Simulation summary

At the r2SCAN level, an O atom (neighbours Zn at 2.04 Å (which has 4 O), In at 2.15 Å (5 O), In at 2.18 Å (5 O), In at 2.18 Å (3 O); 2.98 Å from the defect) at an O vacancy holding one H (charge 0; as H on metal; the missing O was bonded to 3 In; nearest metals In at 2.1 Å, In at 2.1 Å, In at 2.2 Å, Zn at 2.9 Å and Ga at 3.5 Å) in amorphous InGaZnO4 (cooled at 3 K/ps) (remark: a learned potential made the glass; it may ionize in a larger cell; this form is never the stable one in HSE06) shows a net s spin on the atom (in its PAW sphere) of 0.008 electrons and a net p spin on the atom (in its PAW sphere) of 0.039 electrons.
According to LAK on r2SCAN geometries, a Zn atom (neighbours O at 1.97, 2.02, 2.03 and 2.10 Å; H at 1.67 Å; nearest metal Zn at 2.73 Å; 1.67 Å from the defect) at interstitial H (charge 0; as H on metal; nearest metals Zn at 1.7 Å, Zn at 1.7 Å, Zn at 2.5 Å, Zn at 2.9 Å and Zn at 3.0 Å) in amorphous In-Zn-O with In:Zn = 1:5 (remark: a learned potential made the glass; the structure isn't a minimum in HSE06; this form is never the stable one in HSE06) has a net s spin on the atom (in its PAW sphere) of -0.007 electrons, a net p spin on the atom (in its PAW sphere) of 0.012 electrons and a net d spin on the atom (in its PAW sphere) of 0.077 electrons.
At the LAK on r2SCAN geometries level, an H atom (neighbours Zn at 1.68 Å (which has 5 O); nearest O at 2.38 and 2.49 Å) with the most spin in its sphere at interstitial H (charge 0; as H on metal; nearest metals Zn at 1.7 Å, Zn at 2.4 Å, Ga at 2.6 Å, Zn at 2.9 Å and Ga at 3.0 Å) in amorphous Ga-Zn oxide (Ga:Zn = 1:1) (remark: a learned potential made the glass; this form is never the stable one in HSE06) shows a net s spin on the atom (in its PAW sphere) of 0.236 electrons.
At the LAK on r2SCAN geometries level, an O atom (neighbours Zn at 1.92 Å (which has 4 O), In at 2.20 Å (6 O), In at 2.24 Å (6 O), In at 2.24 Å (6 O); 2.43 Å from the defect) at interstitial H (charge 0; as H on metal; nearest metals Zn at 1.8 Å, Zn at 1.8 Å, In at 3.6 Å, In at 3.6 Å and Zn at 3.6 Å) in amorphous In-Zn oxide (In:Zn = 1:1) (remark: a learned potential made the glass; this form is never the stable one in HSE06) shows a net s spin on the atom (in its PAW sphere) of 0.005 electrons and a net p spin on the atom (in its PAW sphere) of 0.097 electrons.